Simulation summary

## Sr3Ru2O7 (space group I4/mmm), -4.5% uniaxial strain along [110]
GGA-PBEsol results
unit cell dimension a: 3.821 angstrom
unit-cell edge length c: 20.81 angstrom
mass density: 6.313 g/cc
average nearest-neighbor distance: 2.091 angstrom
shortest center-to-vertex distance in the O coordination polyhedron: 1.911 angstrom
longest O–neighbour distance in the first coordination sphere: 2.056 angstrom
lab value: unstrained Sr3Ru2O7 (I4/mmm): a = 3.88, c = 20.68 Å

## BaCaTi2O6 (space group Fm-3m), +1.5% biaxial strain in the (111) plane
optB88-vdW results
remark: doubtful: the result may have an error that comes from the set-up or the analysis
hole effective mass mh* harmonically averaged over directions: 1.228 m_0

## delta1-molybdenum mononitride
GGA-PBE results
remark: without LO-TO splitting
top zone-centre optical mode: 481 cm^-1

## LiAgCl2 (space group P4/mmm)
GGA-PBE results
Debye temperature ΘD from the average sound velocity: 208.7 K

## VSiC₂ (space group P6₃mc, No. 186)
r2SCAN+rVV10 results
computed energy band gap: 0.00 eV

## W3MoS7Te, sheet, -2.4% biaxial strain in its plane
HSE06@PBE results
remark: doubtful
E_vac − E_CBM: 3.14 eV

## tantalum arsenide (TaAs) (space group I4₁md, No. 109), -0.75% equibiaxial strain in (001)
GGA-PBE results
lowest optical-branch frequency at the BZ center (negative for an imaginary mode): 121.0 cm^-1

## ordered Sn₀.₅Ge₀.₅S (space group Cm, No. 8)
MACE-MPA-0 (machine-learned potential) results
cell volume per atom: 23.2 Å³/atom